Computed values

[r²SCAN] GeN8Si3Zn4 [P-4, no. 81]: formation energy = -0.8 eV per atom
[PBE+D4] In8Te2Se3S3 [P3m1] (remark: doubtful: it includes the strain energy of another functional's geometry): formation energy = -0.4 eV per atom
[PBE+D3(BJ)] Mo2S3Se [P3m1, no. 156]: lattice parameter along the a axis = 3.179 Å, lattice parameter c = 12.22 Å, calculated density = 5.701 g/cm³, average nearest-neighbor distance = 2.421 Å
[GGA-PBE] BiO10TaV2 [P4, no. 75] (remark: doubtful): hole effective mass (harmonic mean over directions) = 1.661 m₀
[MACE-MPA-0 (machine-learned potential)] Hf4Ti4Si5 [Cmmm] (remark: doubtful: it relaxed to a cell whose proportions differ from the given one's by over 8%): cell volume per atom = 18 Å3/atom
[r²SCAN] TaVW2 [Pmmm, no. 47]: DOS near E_F (about ±0.2 eV) = 0.898 states/eV per atom, ⟨v_F⟩ = 4.994 10⁵ m/s
[MACE-MPA-0 (machine-learned potential)] cubic antiperovskite Ca3NSb (remark: without LO-TO splitting): highest optical phonon frequency at Γ = 291 cm⁻¹
[GGA-PBEsol] MoN2Ti [P-6m2, no. 187]: C13 = 146.2 GPa, C33 = 765.7 GPa, C44 = 223.4 GPa
[GGA-PBEsol] AgCu3O2 [R-3m, no. 166] (remark: doubtful): lattice parameter c = 9.113 Å
[GGA-PBEsol] Zr2SnO3 [P-6m2]: DOS near E_F (about ±0.2 eV) = 0.516 states/eV per atom
[PBE+U] Fe2Mn3O8 [Cmce, no. 64]: largest local magnetic moment (spin contribution) = 4.170 Bohr magnetons
[GGA-PBEsol] WMoC2 [Pmm2], -0.8% uniaxial strain along [010]: DOS near E_F (about ±0.2 eV) = 0.184 states/eV per atom, ⟨v_F⟩ = 5.174 10⁵ m/s, total energy per atom referenced to zero strain = 1.358 meV per atom, uniaxial stress (tension positive) = -4.971 GPa
[GGA-PBEsol] fluorite cadmium difluoride: B_0 = 110 GPa [measured: bulk modulus 105.4 GPa (fluorite, 295 K, adiabatic, ultrasonic pulse)]
[GGA-PBE] HfZrN2Br2, sheet, +3% uniaxial strain in its plane, at right angles to a shortest lattice vector: electron affinity χ = 4.3 eV
[GGA-PBEsol] Pb2Si3 [C2/m, no. 12]: DOS near E_F (about ±0.2 eV) = 0.096 states/eV per atom
[GGA-PBEsol] Si4TaTi2Zr [Cmmm, no. 65]: DOS near E_F (about ±0.4 eV) = 0.568 states/eV per atom, energy per atom referenced to the Pmmm atomic arrangement = -3.344 meV per atom